monoclinic BiIr2SbSe2 (P21, no. 4)
functional: LDA
remark: doubtful: it includes the strain energy of another functional's geometry
energy of mixing from IrBiSe and IrSbSe in the P213 structure: 5.526 meV/atom